formula & case & functional & remark & mean optical permittivity \\
\hline
Mg+Nb co-substituted ZrO₂ with the tetragonal P42/nmc structure (cation-site fractions: 3.12% Mg, 6.25% Nb) & no applied stress, one SQS realization with cell contents Zr₂₉Nb₂MgO₆₄ & HSE06 & not checked against measurements & 4.74 \\
aluminum–gallium co-doped tetragonal Hf₀.₅Zr₀.₅O₂ (P42/nmc), on 6.25% and 6.25% of cation sites respectively, with 3.12% of O sites vacant as compensation & no applied stress, one SQS realization with cell contents Hf₁₄Zr₁₄Al₂Ga₂O₆₂ & r2SCAN+rVV10 & not checked against measurements; the tetragonal cell is distorted, and is tetragonal only on average & 4.67 \\
polar Pca2₁ phase of Hf₀.₅Zr₀.₅O₂ with 18.8 cat.% Er and compensating vacancies on 4.69% of O sites & no applied stress, one SQS realization with cell contents Hf₁₃Zr₁₃Er₆O₆₁ & LDA & not checked against measurements; the polar phase is strongly distorted; a more distorted form of the stress-free polar phase is lower & 5.09 \\
Y+Nb co-substituted HfO₂ with the tetragonal P42/nmc structure (cation-site fractions: 3.12% Y, 3.12% Nb) & no applied stress, one SQS realization with cell contents Hf₃₀YNbO₆₄ & r2SCAN & not checked against measurements & 4.75 \\
Lu,Nb-codoped polar orthorhombic ZrO₂ (Pca2₁) with 12.5% Lu and 12.5% Nb on the cation sites & no applied stress, one SQS realization with cell contents Zr₂₄Lu₄Nb₄O₆₄ & PBEsol & not checked against measurements & 5.62 \\
Hf₀.₅Zr₀.₅O₂ in the monoclinic P21/c phase with cation-site fractions of 6.25% Al and 6.25% Sc and a compensating O-site vacancy fraction of 3.12% & no applied stress, one SQS realization with cell contents Hf₁₄Zr₁₄Al₂Sc₂O₆₂ & r2SCAN & not checked against measurements & 4.57 \\
polar Pca2₁ phase of Hf₀.₅Zr₀.₅O₂ with 9.38 cat.% Be and compensating vacancies on 4.69% of O sites & no applied stress, one SQS realization with cell contents Zr₁₅Hf₁₄Be₃O₆₁ & HSE06 & not checked against measurements & 4.34 \\
P42/nmc tetragonal HfO₂ containing 6.25% cerium on the metal sites & coherent with the (001) plane of the polar phase at -1% biaxial strain, in its own most stable orientation, one SQS supercell (Hf₃₀Ce₂O₆₄) & PBEsol & not checked against measurements & 5.37 \\
P42/nmc tetragonal ZrO₂ containing 6.25% cerium on the metal sites & coherent with the (001) plane of the polar phase at +2% biaxial strain, in its own most stable orientation, one SQS supercell (Zr₃₀Ce₂O₆₄) & LDA & not checked against measurements; the tetragonal cell is distorted, and is tetragonal only on average & 5.37 \\
tetragonal P42/nmc Hf₀.₅Zr₀.₅O₂ with Lu substituting 6.25% of the cation sites and charge-compensating vacancies on 1.56% of the O sites & coherent with the (001) plane of the polar phase at 0% biaxial strain, in its own most stable orientation, one SQS supercell (Hf₁₅Zr₁₅Lu₂O₆₃) & r2SCAN & not checked against measurements; the tetragonal cell is distorted, and is tetragonal only on average & 4.80 \\
P42/nmc tetragonal HfO₂ containing 12.5% titanium on the metal sites & no applied stress, one SQS realization with cell contents Hf₂₈Ti₄O₆₄ & LDA & not checked against measurements; the tetragonal cell is distorted, and is tetragonal only on average; the cell is held, and may deform if free & 5.39 \\
Y+Ta co-substituted Hf₀.₅Zr₀.₅O₂ with the tetragonal P42/nmc structure (cation-site fractions: 6.25% Y, 6.25% Ta) & no applied stress, one SQS realization with cell contents Hf₁₄Zr₁₄Y₂Ta₂O₆₄ & r2SCAN+rVV10 & not checked against measurements & 4.91 \\
tetragonal HfO₂ (P42/nmc) with cation sites 3.12% occupied by Sn and O sites 3.12% vacant, uncompensated & no applied stress, one SQS realization with cell contents Hf₃₁SnO₆₂ & PBEsol & not checked against measurements; the tetragonal cell is distorted, and is tetragonal only on average; the cell is held, and may deform if free; the atoms moved further after the cell was relaxed, which leaves some stress & 5.43 \\
tellurium-doped HfO₂, monoclinic P21/c polymorph, 3.12% cation-site doping & no applied stress, one SQS realization with cell contents Hf₃₁TeO₆₄ & PBEsol & not checked against measurements & 5.03 \\
P42/nmc tetragonal Hf₀.₅Zr₀.₅O₂ containing 6.25% germanium on the metal sites & coherent with the (001) plane of the polar phase at -2% biaxial strain, in its own most stable orientation, one SQS supercell (Hf₁₅Zr₁₅Ge₂O₆₄) & LDA & not checked against measurements & 5.35 \\
P42/nmc tetragonal Hf₀.₅Zr₀.₅O₂ containing 12.5% tellurium on the metal sites & no applied stress, one SQS realization with cell contents Hf₁₄Zr₁₄Te₄O₆₄ & PBEsol & not checked against measurements; the tetragonal cell is distorted, and is tetragonal only on average; the cell is held, and may deform if free & 5.65 \\
polar Pca2₁ phase of Hf₀.₅Zr₀.₅O₂ with 12.5 cat.% Bi and compensating vacancies on 3.12% of O sites & no applied stress, one SQS realization with cell contents Hf₁₄Zr₁₄Bi₄O₆₂ & r2SCAN+rVV10 & not checked against measurements & 5.07 \\
polar Pca2₁ phase of Hf₀.₅Zr₀.₅O₂ with 6.25 cat.% Ca and compensating vacancies on 3.12% of O sites & no applied stress, one SQS realization with cell contents Hf₁₅Zr₁₅Ca₂O₆₂ & PBEsol & not checked against measurements & 5.17 \\
gadolinium–silicon co-doped tetragonal ZrO₂ (P42/nmc), on 12.5% and 6.25% of cation sites respectively, with 3.12% of O sites vacant as compensation & no applied stress, one SQS realization with cell contents Zr₂₆Gd₄Si₂O₆₂ & HSE06 & not checked against measurements; the tetragonal cell is distorted, and is tetragonal only on average & 4.50 \\
HfO₂ in the polar orthorhombic Pca2_1 structure with Si replacing 6.25% of the cations, the dopants filling adjacent (001) cation planes of the polar phase in turn & fully relaxed Hf₃₀Si₂O₆₄ supercell & HSE06 & not checked against measurements & 4.31 \\
polar orthorhombic (Pca2_1) HfO₂, La on 3.12% of cation sites, Gd on 3.12% of cation sites, compensating O vacancies on 1.56% of O sites & no applied stress, one SQS realization with cell contents Hf₃₀LaGdO₆₃ & LDA & not checked against measurements & 5.13 \\
polar orthorhombic Hf₀.₅Zr₀.₅O₂ with Sn substituting for 18.8% of the cations & no applied stress, one SQS realization with cell contents Hf₁₃Zr₁₃Sn₆O₆₄ & r2SCAN+rVV10 & not checked against measurements & 4.82 \\
polar Pca2₁ phase of ZrO₂ with 9.38 cat.% Ni and compensating vacancies on 4.69% of O sites & no applied stress, one SQS realization with cell contents Zr₂₉Ni₃O₆₁ & r2SCAN & not checked against measurements & 4.97 \\
Sc+Ta co-substituted HfO₂ with the tetragonal P42/nmc structure (cation-site fractions: 12.5% Sc, 12.5% Ta) & no applied stress, one SQS realization with cell contents Hf₂₄Sc₄Ta₄O₆₄ & r2SCAN & not checked against measurements; the tetragonal cell is distorted, and is tetragonal only on average & 4.78 \\
lanthanum–scandium co-doped tetragonal Hf₀.₅Zr₀.₅O₂ (P42/nmc), on 3.12% and 3.12% of cation sites respectively, with 1.56% of O sites vacant as compensation & no applied stress, one SQS realization with cell contents Hf₁₅Zr₁₅LaScO₆₃ & r2SCAN & not checked against measurements; the tetragonal cell is distorted, and is tetragonal only on average & 4.83 \\
ZrO₂:Sr (Pca2₁, Sr on 6.25% of cation sites, 3.12% of O sites vacant for charge balance), dopants filling adjacent (010) cation planes in turn & fully relaxed Zr₃₀Sr₂O₆₂ supercell & r2SCAN & not checked against measurements & 4.89 \\
tetragonal HfO₂ (P42/nmc) with cation sites 3.12% occupied by Si and O sites 1.56% vacant, uncompensated & no applied stress, one SQS realization with cell contents Hf₃₁SiO₆₃ & r2SCAN & not checked against measurements; the tetragonal cell is distorted, and is tetragonal only on average; the cell is held, and may deform if free & 4.80 \\
monoclinic (P21/c) HfO2 with Gd on 12.5% of the cation sites and compensating vacancies on 3.12% of the O sites & stress-free, one quasi-random Hf28Gd4O62 cell & r2SCAN & not checked against measurements & 4.45 \\
Si+Sn co-substituted ZrO₂ with the tetragonal P42/nmc structure (cation-site fractions: 6.25% Si, 6.25% Sn) & no applied stress, one SQS realization with cell contents Zr₂₈Si₂Sn₂O₆₄ & LDA & not checked against measurements; the cell is held, and may deform if free & 5.39 \\
ZrO₂ in the monoclinic P21/c phase with cation-site fractions of 6.25% La and 6.25% Ga and a compensating O-site vacancy fraction of 3.12% & no applied stress, one SQS realization with cell contents Zr₂₈La₂Ga₂O₆₂ & HSE06 & not checked against measurements & 4.41 \\
tetragonal (P42/nmc) ZrO2 with uncompensated vacancies on 3.12% of the O sites & stress-free, Zr32O62 cell & PBEsol & not checked against measurements & 6.18 \\
scandium and vanadium co-doped ZrO₂, monoclinic P21/c polymorph, 6.25% and 6.25% of cation sites respectively & no applied stress, one SQS realization with cell contents Zr₂₈Sc₂V₂O₆₄ & r2SCAN & not checked against measurements & 5.01 \\